Relaxed structures from a DFT study of a Ge dangling bond (backed by two Si and one Ge) near the interface of SiO2 on relaxed Si0.75Ge0.25(001)

They can include metastable forms and reference structures, such as a clean host or a free molecule. Learned potentials proposed many of the starting structures, and made any amorphous part.

A reaction's end (FGe24H4O72Si112, net moment 1 μB), relaxed in r2SCAN:
213
Lattice="10.9898 0 0 0 10.9898 0 0.0872 0.6446 30.3031" pbc="T T T"
H 2.728 8.349 0.035
O 10.638 5.249 0.137
O 10.909 0.373 0.299
O 5.282 9.128 0.43
O 3.504 10.958 0.379
Ge 6.601 1.213 0.542
Ge 1.724 7.323 0.541
Si 4.687 4.707 0.7
Si 6.564 6.267 0.715
Si 0.949 1.538 0.827
Si 9.858 10.195 0.779
Si 9.502 4.368 0.892
Si 5.766 8.233 1.722
Si 2.731 0.406 1.795
Si 5.589 2.912 1.936
Si 2.871 5.702 1.883
Si 0.105 8.501 1.919
Si 8.199 0.211 2.046
Si 10.819 2.969 2.188
Si 8.2 5.667 2.254
Si 4.206 7.105 3.23
Si 1.533 9.83 3.231
Si 4.141 1.614 3.263
Si 1.441 4.34 3.26
Si 9.682 7.154 3.315
Si 6.936 9.671 3.269
Si 9.521 1.553 3.48
Si 6.922 4.162 3.465
Ge 5.498 0.119 4.598
Si 2.854 8.461 4.635
Ge 0.062 0.144 4.663
Si 2.794 2.974 4.654
Ge 0.049 5.701 4.662
Ge 5.498 5.653 4.679
Si 8.332 8.457 4.718
Si 8.269 2.911 4.88
Ge 6.863 1.492 6.129
Ge 1.432 1.589 6.064
Si 4.122 4.302 6.094
Si 9.677 4.324 6.116
Ge 1.454 7.101 6.058
Ge 6.94 7.051 6.074
Si 4.155 9.79 6.07
Si 9.675 9.793 6.11
Si 2.807 0.179 7.44
Si 5.533 8.444 7.436
Si 5.492 2.929 7.461
Si 0.044 2.95 7.462
Si 2.786 5.683 7.455
Si 8.306 5.674 7.473
Si 0.047 8.438 7.47
Si 8.305 11.146 7.48
Si 4.138 1.566 8.819
Si 9.653 1.573 8.809
Si 1.426 4.299 8.806
Si 6.925 4.276 8.793
Si 4.155 7.074 8.788
Si 9.646 7.07 8.818
Si 1.442 9.799 8.807
Si 6.921 9.781 8.807
Si 8.302 2.939 10.175
Si 2.797 2.951 10.17
Ge 11.002 5.647 10.18
Ge 5.52 5.662 10.155
Si 2.816 8.443 10.173
Si 8.277 8.441 10.171
Ge 0.043 11.169 10.191
Ge 5.538 11.171 10.191
Ge 1.447 1.604 11.605
Ge 6.94 1.596 11.62
Si 4.144 4.293 11.556
Si 9.632 4.273 11.59
Ge 1.431 7.047 11.561
Ge 6.907 7.066 11.577
Si 4.167 9.788 11.577
Si 9.624 9.785 11.551
Si 2.792 5.629 12.939
Si 8.271 5.652 12.933
Si 10.965 8.395 12.884
Si 2.844 11.176 12.944
Si 0.043 2.977 12.989
Si 5.514 3.005 12.967
Si 5.503 8.425 12.97
Si 8.335 11.165 12.969
Si 1.371 9.777 14.136
Si 4.223 1.58 14.307
Si 9.68 1.597 14.331
Si 6.857 4.407 14.347
Si 4.087 7.038 14.296
Si 9.647 6.979 14.281
Si 6.969 9.749 14.276
Si 1.453 4.298 14.369
Si 2.641 8.4 15.543
Si 8.253 2.992 15.6
Si 8.344 8.389 15.639
Ge 0.095 11.14 15.642
Ge 5.662 11.163 15.654
Ge 0.077 5.716 15.792
Ge 5.475 5.824 15.797
Si 2.712 2.909 15.879
Ge 3.776 10.08 16.714
Si 10.125 9.342 16.848
Si 2.047 0.738 16.872
H 1.643 3.328 16.91
Si 7.101 1.56 16.997
Si 0.88 7.693 16.958
Si 4.231 4.261 17.115
Si 6.897 7.273 17.135
Ge 9.663 4.173 17.156
F 10.656 2.838 17.762
O 8.335 0.925 17.896
O 7.542 6.141 18.11
O 6.326 8.412 18.184
H 3.972 9.665 18.159
Si 5.488 2.623 18.274
O 3.335 5.079 18.267
O 9.733 9.755 18.402
O 1.883 0.647 18.535
O 1.122 7.583 18.606
O 4.372 1.492 18.7
Si 8.718 5.444 18.966
Si 8.842 10.931 19.07
O 0.867 5.094 19.291
Si 2.933 1.491 19.441
O 2.281 2.944 19.448
Si 2.363 4.521 19.443
O 9.766 6.593 19.448
O 6.147 3.125 19.67
Si 0.382 6.595 19.655
Si 6.463 9.063 19.664
O 7.491 10.3 19.708
O 9.72 0.71 20.206
O 5.009 9.587 20.189
O 8.06 4.781 20.293
Si 6.616 4.205 20.756
O 5.499 5.366 20.838
O 6.985 7.97 20.759
O 2.913 4.935 20.901
O 3.799 7.376 20.88
O 3.183 1.033 20.958
O 0.77 6.911 21.184
Si 4.091 5.883 21.422
Si 4.196 8.853 21.395
Si 10.274 11.306 21.681
O 9.96 9.732 21.849
O 0.872 0.485 21.941
O 2.87 9.635 21.86
Si 2.451 11.185 22.121
O 6.767 3.442 22.159
Si 6.739 8.014 22.367
O 5.27 8.675 22.62
Si 0.444 6.638 22.739
O 9.472 1.143 22.81
O 6.856 6.517 22.938
O 4.058 5.858 23.032
O 10.932 5.146 23.127
O 10.125 7.489 23.109
O 7.839 8.906 23.127
Si 9.447 8.928 23.142
O 2.988 0.587 23.592
O 1.754 6.987 23.631
Si 6.356 3.079 23.674
O 4.995 2.231 23.755
Si 9.072 1.832 24.215
O 7.5 2.133 24.277
Si 3.101 6.329 24.253
O 9.904 3.184 24.375
Si 10.043 4.772 24.435
Si 7.047 5.866 24.409
O 6.223 4.473 24.497
O 9.907 9.567 24.517
Si 3.934 1.387 24.632
O 8.608 5.508 24.553
O 2.779 5.033 25.145
O 3.884 7.409 25.165
O 3.013 2.441 25.432
O 9.389 0.913 25.497
O 6.488 6.942 25.496
O 4.658 11.427 25.739
O 10.843 5.176 25.774
Si 10.078 10.488 25.792
O 0.68 10.657 26.014
Si 3.152 3.86 26.175
Si 5.127 7.519 26.205
O 5.231 9.058 26.699
O 4.606 4.048 26.855
Si 4.498 10.466 27.047
O 9.412 9.802 27.101
O 2.916 10.251 27.311
O 2.158 3.887 27.423
Si 10.576 5.125 27.358
Si 1.437 10.853 27.427
O 4.867 6.591 27.506
O 9.081 5.651 27.704
O 1.362 1.42 27.793
O 10.711 3.605 27.952
Si 5.141 5.065 27.989
O 0.668 6.143 28.029
O 6.71 4.704 28.114
Si 1.177 2.942 28.259
O 5.074 11.097 28.443
O 0.621 10.003 28.537
Si 10.052 9.521 28.557
Si 7.95 5.433 28.834
O 10.083 7.975 28.98
O 4.436 4.902 29.44
Si 0.313 6.969 29.382
O 7.376 6.814 29.506
H 7.402 2.391 29.614
O 9.231 10.326 29.69
O 1.548 3.024 29.823
O 8.565 4.484 30.013
Si 5.067 11.229 30.082

A reaction's end (FGe24H4O72Si112, net moment 1 μB), relaxed in r2SCAN:
213
Lattice="10.9898 0 0 0 10.9898 0 0.0872 0.6446 30.3031" pbc="T T T"
H 2.728 8.345 0.033
O 10.626 5.256 0.138
O 10.914 0.374 0.301
O 5.285 9.127 0.428
O 3.505 10.954 0.383
Ge 6.602 1.211 0.54
Ge 1.721 7.32 0.539
Si 4.686 4.71 0.7
Si 6.565 6.267 0.719
Si 0.955 1.537 0.83
Si 9.862 10.196 0.777
Si 9.498 4.367 0.896
Si 5.767 8.234 1.722
Si 2.734 0.402 1.8
Si 5.589 2.911 1.933
Si 2.87 5.702 1.885
Si 0.107 8.5 1.919
Si 8.201 0.21 2.044
Si 10.822 2.969 2.188
Si 8.2 5.666 2.26
Si 4.207 7.105 3.232
Si 1.535 9.827 3.233
Si 4.145 1.613 3.264
Si 1.443 4.338 3.264
Si 9.684 7.152 3.317
Si 6.939 9.67 3.27
Si 9.523 1.552 3.48
Si 6.922 4.159 3.466
Ge 5.501 0.118 4.601
Si 2.856 8.46 4.638
Ge 0.064 0.142 4.664
Si 2.798 2.971 4.656
Ge 0.05 5.7 4.666
Ge 5.499 5.651 4.68
Si 8.334 8.455 4.72
Si 8.271 2.909 4.881
Ge 6.867 1.489 6.132
Ge 1.436 1.585 6.066
Si 4.126 4.299 6.097
Si 9.679 4.321 6.119
Ge 6.944 7.047 6.075
Ge 1.458 7.099 6.061
Si 4.158 9.789 6.073
Si 9.679 9.79 6.112
Si 2.81 0.174 7.446
Si 5.537 8.441 7.436
Si 0.051 2.948 7.462
Si 5.497 2.926 7.466
Si 2.791 5.68 7.458
Si 8.308 5.67 7.477
Si 0.05 8.435 7.474
Si 8.31 11.142 7.481
Si 4.139 1.565 8.823
Si 9.662 1.57 8.807
Si 1.432 4.296 8.81
Si 6.929 4.272 8.802
Si 4.161 7.071 8.79
Si 9.651 7.066 8.822
Si 1.446 9.792 8.816
Si 6.926 9.776 8.807
Si 8.316 2.933 10.176
Si 2.803 2.953 10.179
Ge 11.008 5.643 10.185
Ge 5.521 5.661 10.162
Si 2.82 8.43 10.181
Si 8.282 8.438 10.174
Ge 0.049 11.169 10.195
Ge 5.541 11.166 10.186
Ge 1.452 1.604 11.614
Ge 6.952 1.587 11.607
Si 4.147 4.297 11.572
Si 9.644 4.266 11.597
Ge 1.439 7.032 11.577
Ge 6.914 7.062 11.582
Si 4.173 9.781 11.574
Si 9.629 9.783 11.551
Si 5.55 3.008 12.948
Si 8.284 5.648 12.935
Si 10.974 8.398 12.883
Si 2.858 11.174 12.938
Si 0.044 2.968 13.008
Si 2.788 5.614 12.98
Si 5.506 8.422 12.971
Si 8.331 11.154 12.967
Si 1.379 9.783 14.136
Si 4.255 1.591 14.28
Si 9.659 1.592 14.33
Si 9.658 6.981 14.276
Si 4.086 7.05 14.306
Si 6.97 9.738 14.284
Si 1.444 4.275 14.426
Si 6.879 4.401 14.353
Si 8.287 3.01 15.636
Si 2.65 8.424 15.562
Si 8.338 8.366 15.642
Ge 0.075 11.138 15.633
Ge 5.675 11.173 15.648
Si 2.831 2.824 15.727
Ge 0.07 5.725 15.816
Ge 5.477 5.817 15.783
Ge 3.747 10.155 16.706
Si 2.008 0.829 16.835
Si 10.115 9.331 16.839
Si 7.114 1.56 17.006
Si 4.233 4.213 17.047
Si 0.885 7.708 16.965
Si 6.887 7.255 17.149
Ge 9.729 4.167 17.17
O 8.366 0.924 17.884
O 3.3 4.988 18.201
O 7.504 6.149 18.166
O 6.293 8.409 18.171
H 3.936 9.771 18.162
Si 5.489 2.633 18.269
O 9.712 9.724 18.395
O 1.827 0.693 18.502
O 1.117 7.627 18.617
O 4.293 1.592 18.71
Si 8.726 5.443 18.954
Si 8.83 10.908 19.061
O 0.887 5.146 19.283
Si 2.858 1.521 19.438
Si 2.358 4.531 19.426
O 9.764 6.602 19.444
O 2.095 2.95 19.481
O 6.122 3.159 19.663
Si 0.375 6.636 19.664
Si 6.441 9.062 19.65
O 7.457 10.31 19.674
O 9.714 0.684 20.186
O 4.989 9.586 20.178
O 8.084 4.762 20.282
H 0.531 2.927 20.433
Si 6.634 4.219 20.753
O 5.535 5.401 20.846
O 6.979 7.989 20.755
O 3.114 1.051 20.946
O 2.977 4.903 20.858
O 3.785 7.373 20.876
F 10.856 3.003 21.087
O 0.772 6.931 21.193
Si 4.113 5.886 21.416
Si 4.183 8.853 21.389
Si 10.249 11.322 21.68
O 9.931 9.74 21.832
O 2.863 9.642 21.853
O 0.846 11.443 21.979
Si 2.426 11.184 22.129
O 6.764 3.446 22.154
Si 6.735 8.027 22.365
O 5.258 8.675 22.612
O 9.412 1.112 22.814
Si 0.444 6.667 22.753
O 6.86 6.532 22.939
O 4.042 5.85 23.023
O 10.952 5.178 23.149
O 10.121 7.514 23.115
O 7.825 8.922 23.132
Si 9.435 8.951 23.137
O 2.992 0.594 23.586
O 1.762 7.023 23.634
O 4.992 2.244 23.749
Si 6.352 3.095 23.672
Si 9.06 1.84 24.21
Si 3.101 6.341 24.25
O 7.492 2.159 24.296
O 9.908 3.184 24.332
Si 10.048 4.769 24.43
Si 7.054 5.877 24.408
O 6.214 4.492 24.488
O 8.612 5.506 24.55
O 9.899 9.597 24.509
Si 3.932 1.401 24.628
O 2.768 5.053 25.149
O 3.904 7.413 25.154
O 3.01 2.457 25.422
O 9.388 0.938 25.504
O 6.504 6.952 25.501
O 4.654 11.441 25.738
O 10.836 5.147 25.785
Si 10.075 10.509 25.788
O 0.677 10.672 26.011
Si 3.144 3.874 26.171
Si 5.14 7.527 26.202
O 5.238 9.069 26.69
O 4.599 4.064 26.851
Si 4.497 10.472 27.041
O 9.412 9.815 27.097
O 2.916 10.245 27.299
O 2.154 3.89 27.421
Si 10.572 5.111 27.368
Si 1.44 10.854 27.422
O 4.874 6.604 27.505
O 9.077 5.639 27.711
O 1.38 1.42 27.799
O 10.712 3.594 27.972
Si 5.137 5.076 27.988
O 0.663 6.135 28.032
O 6.703 4.703 28.121
Si 1.184 2.939 28.266
O 5.067 11.1 28.442
O 0.623 10.004 28.531
Si 10.053 9.525 28.55
Si 7.946 5.428 28.84
O 10.082 7.978 28.967
O 4.428 4.916 29.438
Si 0.306 6.969 29.379
O 7.377 6.812 29.51
H 7.403 2.387 29.612
O 9.236 10.328 29.689
O 1.562 3.022 29.828
O 8.558 4.479 30.022
Si 5.066 11.227 30.081

A reaction's end (FGe24H4O72Si112, net moment 1 μB), relaxed in r2SCAN:
213
Lattice="10.9898 0 0 0 10.9898 0 0.0872 0.6446 30.3031" pbc="T T T"
H 2.73 8.347 0.032
O 10.638 5.246 0.133
O 10.913 0.377 0.299
O 5.282 9.13 0.431
O 3.505 10.96 0.378
Ge 6.603 1.212 0.54
Ge 1.726 7.322 0.541
Si 4.688 4.709 0.702
Si 6.565 6.27 0.718
Si 0.952 1.542 0.829
Si 9.862 10.199 0.778
Si 9.502 4.368 0.892
Si 5.767 8.236 1.723
Si 2.734 0.408 1.796
Si 5.592 2.912 1.935
Si 2.873 5.703 1.886
Si 0.108 8.503 1.919
Si 8.202 0.212 2.046
Si 10.82 2.971 2.19
Si 8.203 5.669 2.255
Si 4.209 7.105 3.233
Si 1.537 9.831 3.231
Si 4.146 1.615 3.263
Si 1.444 4.34 3.264
Si 9.686 7.155 3.316
Si 6.94 9.672 3.27
Si 9.524 1.553 3.482
Si 6.926 4.162 3.465
Ge 5.502 0.12 4.6
Si 2.857 8.462 4.637
Ge 0.066 0.143 4.664
Si 2.799 2.973 4.656
Ge 0.052 5.703 4.665
Ge 5.503 5.652 4.68
Si 8.336 8.457 4.72
Si 8.273 2.912 4.882
Ge 6.868 1.492 6.132
Ge 1.438 1.586 6.066
Si 4.128 4.301 6.097
Si 9.681 4.323 6.119
Ge 6.945 7.049 6.075
Ge 1.459 7.101 6.061
Si 4.16 9.791 6.073
Si 9.681 9.792 6.112
Si 2.811 0.175 7.446
Si 5.538 8.442 7.435
Si 0.053 2.95 7.461
Si 5.498 2.928 7.466
Si 2.792 5.682 7.457
Si 8.309 5.672 7.477
Si 0.052 8.438 7.474
Si 8.312 11.145 7.48
Si 4.141 1.566 8.823
Si 9.665 1.573 8.807
Si 1.434 4.298 8.808
Si 6.929 4.274 8.802
Si 4.162 7.074 8.79
Si 9.653 7.068 8.821
Si 1.448 9.793 8.817
Si 6.928 9.779 8.805
Si 8.317 2.936 10.175
Si 2.804 2.954 10.177
Ge 11.01 5.645 10.184
Ge 5.521 5.662 10.162
Si 2.822 8.432 10.184
Si 8.283 8.44 10.171
Ge 0.052 11.172 10.195
Ge 5.544 11.166 10.187
Si 9.631 9.785 11.547
Ge 1.457 1.605 11.614
Ge 6.955 1.589 11.607
Si 4.146 4.297 11.572
Si 9.645 4.271 11.596
Ge 1.441 7.03 11.578
Ge 6.914 7.067 11.579
Si 4.175 9.784 11.577
Si 5.548 3.006 12.946
Si 8.284 5.654 12.931
Si 10.978 8.402 12.877
Si 2.863 11.178 12.944
Si 0.046 2.972 13.003
Si 2.787 5.61 12.984
Si 5.507 8.421 12.974
Si 8.334 11.156 12.965
Si 1.381 9.782 14.133
Si 4.258 1.598 14.292
Si 9.671 1.588 14.325
Si 6.872 4.408 14.343
Si 4.086 7.046 14.309
Si 9.658 6.993 14.269
Si 6.971 9.743 14.282
Si 1.445 4.266 14.431
Si 8.267 2.997 15.603
Si 2.652 8.425 15.558
Si 8.343 8.38 15.641
Ge 0.09 11.142 15.629
Si 2.829 2.821 15.743
Ge 5.675 11.168 15.652
Ge 0.078 5.751 15.794
Ge 5.47 5.806 15.79
Ge 3.742 10.156 16.704
Si 10.123 9.349 16.84
Si 2.004 0.834 16.854
Si 7.102 1.575 17
Si 0.887 7.717 16.965
Si 4.197 4.233 17.078
Ge 9.703 4.189 17.136
Si 6.899 7.245 17.133
F 10.874 2.937 17.596
O 8.348 0.967 17.908
O 7.564 6.102 18.083
H 3.949 9.737 18.148
O 3.263 5.076 18.18
O 6.323 8.373 18.191
Si 5.468 2.626 18.27
O 9.73 9.77 18.392
O 1.853 0.675 18.517
O 1.112 7.607 18.617
O 4.356 1.495 18.704
Si 8.736 5.428 18.966
Si 8.836 10.94 19.062
O 0.849 5.116 19.287
Si 2.907 1.506 19.427
O 2.261 2.962 19.404
Si 2.343 4.537 19.405
O 9.754 6.603 19.456
O 6.119 3.148 19.662
Si 0.369 6.617 19.662
Si 6.46 9.059 19.655
O 7.478 10.305 19.674
O 9.709 0.708 20.21
O 5.009 9.59 20.177
O 8.062 4.771 20.288
Si 6.608 4.217 20.749
O 2.932 4.945 20.846
O 5.51 5.397 20.831
O 6.992 7.988 20.767
O 3.789 7.391 20.872
O 3.142 1.062 20.951
H 10.629 3.249 21.025
O 0.763 6.92 21.192
Si 4.09 5.897 21.402
Si 4.191 8.867 21.386
Si 10.258 11.305 21.687
O 2.867 9.653 21.845
O 9.945 9.728 21.847
O 0.852 0.482 21.961
Si 2.436 11.198 22.119
O 6.749 3.451 22.152
Si 6.734 8.029 22.373
O 5.262 8.687 22.614
Si 0.434 6.645 22.747
O 9.441 1.13 22.814
O 6.849 6.531 22.943
O 4.034 5.853 23.011
O 10.929 5.15 23.13
O 10.11 7.489 23.116
O 7.83 8.917 23.144
Si 9.439 8.932 23.148
O 2.982 0.594 23.588
O 1.745 6.994 23.64
Si 6.342 3.093 23.67
O 4.988 2.235 23.752
Si 9.059 1.834 24.217
Si 3.097 6.328 24.245
O 7.494 2.163 24.281
O 9.915 3.173 24.367
Si 10.039 4.763 24.434
Si 7.041 5.871 24.409
O 6.198 4.488 24.489
O 8.597 5.487 24.547
O 9.917 9.573 24.516
Si 3.929 1.391 24.63
O 2.779 5.034 25.141
O 3.894 7.404 25.15
O 3.009 2.443 25.434
O 9.361 0.911 25.5
O 6.495 6.945 25.504
O 4.655 11.429 25.734
O 10.834 5.172 25.775
Si 10.07 10.495 25.794
O 0.669 10.683 26.016
Si 3.149 3.863 26.175
Si 5.127 7.519 26.202
O 5.225 9.059 26.694
O 4.603 4.049 26.856
Si 4.493 10.467 27.043
O 9.41 9.799 27.101
O 2.91 10.254 27.301
O 2.155 3.894 27.421
Si 10.573 5.126 27.36
Si 1.434 10.862 27.427
O 4.86 6.593 27.502
O 9.077 5.652 27.705
O 1.37 1.426 27.805
O 10.711 3.607 27.956
Si 5.137 5.068 27.99
O 0.664 6.147 28.025
O 6.707 4.708 28.115
Si 1.178 2.948 28.265
O 5.068 11.096 28.441
O 0.62 10.005 28.533
Si 10.051 9.522 28.557
Si 7.947 5.435 28.836
O 10.083 7.978 28.983
O 4.434 4.908 29.441
Si 0.313 6.969 29.381
O 7.374 6.817 29.507
H 7.405 2.39 29.612
O 9.234 10.331 29.69
O 1.55 3.034 29.828
O 8.562 4.486 30.015
Si 5.066 11.229 30.08

A reaction's end (FGe24H4O72Si112, net moment 1 μB), relaxed in r2SCAN:
213
Lattice="10.9898 0 0 0 10.9898 0 0.0872 0.6446 30.3031" pbc="T T T"
H 2.73 8.341 0.028
O 10.638 5.24 0.131
O 10.916 0.374 0.296
O 5.285 9.128 0.428
O 3.505 10.955 0.381
Ge 6.602 1.21 0.538
Ge 1.725 7.317 0.539
Si 4.688 4.71 0.704
Si 6.567 6.269 0.72
Si 0.955 1.538 0.831
Si 9.863 10.195 0.767
Si 9.502 4.365 0.893
Si 5.767 8.235 1.723
Si 2.735 0.403 1.799
Si 5.591 2.91 1.934
Si 2.872 5.702 1.888
Si 0.107 8.501 1.914
Si 8.203 0.208 2.039
Si 10.821 2.968 2.19
Si 8.205 5.667 2.256
Si 4.208 7.105 3.234
Si 1.536 9.827 3.231
Si 4.146 1.613 3.264
Si 1.444 4.338 3.265
Si 9.687 7.154 3.316
Si 6.941 9.671 3.269
Si 9.524 1.549 3.48
Si 6.927 4.16 3.465
Ge 5.504 0.12 4.601
Si 2.857 8.461 4.638
Ge 0.066 0.142 4.664
Si 2.8 2.972 4.657
Ge 0.052 5.702 4.667
Ge 5.504 5.651 4.68
Si 8.338 8.457 4.72
Si 8.274 2.909 4.881
Ge 6.869 1.491 6.133
Ge 1.439 1.585 6.066
Si 4.13 4.3 6.098
Si 9.682 4.321 6.119
Ge 6.947 7.048 6.075
Ge 1.46 7.1 6.063
Si 4.16 9.79 6.073
Si 9.681 9.791 6.113
Si 2.813 0.176 7.447
Si 5.54 8.443 7.436
Si 5.5 2.929 7.468
Si 0.054 2.95 7.463
Si 2.795 5.682 7.459
Si 8.311 5.672 7.478
Si 0.054 8.438 7.476
Si 8.314 11.145 7.482
Si 4.143 1.567 8.825
Si 9.666 1.574 8.809
Si 1.437 4.298 8.81
Si 6.932 4.275 8.804
Si 4.165 7.075 8.793
Si 9.654 7.068 8.823
Si 1.45 9.795 8.819
Si 6.929 9.779 8.807
Si 8.32 2.938 10.178
Si 2.808 2.956 10.18
Ge 11.014 5.646 10.186
Ge 5.525 5.664 10.165
Si 2.825 8.435 10.186
Si 8.286 8.44 10.174
Ge 0.055 11.174 10.198
Ge 5.545 11.168 10.189
Si 9.633 9.786 11.55
Ge 1.46 1.608 11.618
Ge 6.956 1.591 11.608
Si 4.151 4.299 11.574
Si 9.651 4.272 11.598
Ge 1.444 7.034 11.58
Ge 6.918 7.067 11.585
Si 4.178 9.786 11.581
Si 8.293 5.655 12.936
Si 10.98 8.404 12.883
Si 2.867 11.183 12.948
Si 0.052 2.975 13.01
Si 5.555 3.011 12.951
Si 2.792 5.615 12.983
Si 5.51 8.424 12.978
Si 8.335 11.158 12.965
Si 1.385 9.785 14.137
Si 4.262 1.605 14.296
Si 9.666 1.595 14.326
Si 6.888 4.406 14.35
Si 4.092 7.046 14.312
Si 9.665 6.99 14.279
Si 6.976 9.746 14.287
Si 1.449 4.279 14.434
Si 8.299 3.017 15.63
Si 2.655 8.425 15.563
Si 8.345 8.378 15.645
Ge 0.085 11.147 15.63
Si 2.837 2.837 15.747
Ge 5.686 11.179 15.658
Ge 0.076 5.738 15.821
Ge 5.489 5.812 15.787
Ge 3.754 10.153 16.705
Si 2.016 0.83 16.84
Si 10.123 9.348 16.839
Si 7.117 1.588 17.009
Si 0.887 7.722 16.973
Si 4.226 4.24 17.078
Si 6.894 7.264 17.145
Ge 9.735 4.174 17.167
O 8.362 0.975 17.929
O 3.326 5.107 18.188
O 7.51 6.156 18.157
O 6.316 8.424 18.175
H 3.94 9.751 18.156
Si 5.471 2.619 18.281
O 9.729 9.765 18.399
O 1.838 0.685 18.506
O 1.097 7.652 18.628
O 4.354 1.485 18.705
Si 8.722 5.439 18.952
Si 8.83 10.925 19.067
O 0.898 5.157 19.227
O 2.263 2.985 19.312
Si 2.895 1.524 19.41
Si 2.374 4.56 19.385
O 9.76 6.592 19.454
O 6.091 3.138 19.686
Si 0.374 6.624 19.654
Si 6.453 9.065 19.658
O 7.479 10.31 19.7
O 9.72 0.717 20.213
O 5.003 9.594 20.181
H 10.147 2.449 20.255
O 8.051 4.76 20.265
F 10.498 3.169 20.74
Si 6.607 4.221 20.751
O 2.946 4.922 20.843
O 5.513 5.405 20.838
O 6.983 7.99 20.765
O 3.088 1.103 20.946
O 3.777 7.388 20.88
O 0.769 6.902 21.19
Si 4.088 5.892 21.406
Si 4.186 8.865 21.386
Si 10.248 11.281 21.712
O 2.869 9.671 21.833
O 9.915 9.709 21.817
O 0.835 11.443 21.994
Si 2.428 11.209 22.119
O 6.757 3.461 22.159
Si 6.727 8.024 22.372
O 5.256 8.682 22.614
Si 0.437 6.634 22.745
O 9.403 1.093 22.821
O 6.847 6.527 22.943
O 4.027 5.845 23.014
O 10.942 5.144 23.143
O 10.109 7.48 23.104
O 7.824 8.908 23.149
Si 9.433 8.919 23.137
O 2.986 0.601 23.583
O 1.745 7.002 23.638
O 4.985 2.243 23.747
Si 6.34 3.099 23.672
Si 9.046 1.825 24.219
Si 3.094 6.331 24.247
O 7.484 2.164 24.291
O 9.913 3.156 24.351
Si 10.04 4.746 24.43
Si 7.044 5.868 24.41
O 6.194 4.49 24.496
O 8.6 5.477 24.54
O 9.935 9.583 24.486
Si 3.929 1.399 24.628
O 3.9 7.405 25.146
O 2.77 5.044 25.151
O 3.008 2.449 25.432
O 9.351 0.9 25.501
O 6.503 6.948 25.503
O 4.655 11.435 25.731
O 10.826 5.143 25.78
Si 10.073 10.488 25.781
O 0.67 10.687 26.008
Si 3.144 3.868 26.177
Si 5.133 7.521 26.198
O 5.23 9.063 26.686
O 4.597 4.054 26.859
Si 4.494 10.469 27.037
O 9.418 9.776 27.083
O 2.911 10.251 27.29
O 2.149 3.891 27.423
Si 10.569 5.113 27.364
Si 1.436 10.859 27.419
O 4.865 6.598 27.5
O 9.074 5.643 27.708
O 1.372 1.421 27.807
O 10.708 3.598 27.972
Si 5.135 5.073 27.991
O 0.66 6.14 28.022
O 6.702 4.705 28.12
Si 1.179 2.942 28.27
O 5.064 11.095 28.439
Si 10.054 9.514 28.546
O 0.622 9.995 28.52
Si 7.944 5.431 28.839
O 10.082 7.973 28.983
O 4.429 4.917 29.442
Si 0.312 6.963 29.379
O 7.374 6.814 29.508
H 7.404 2.388 29.61
O 9.239 10.332 29.674
O 1.559 3.027 29.831
O 8.558 4.482 30.02
Si 5.065 11.227 30.078
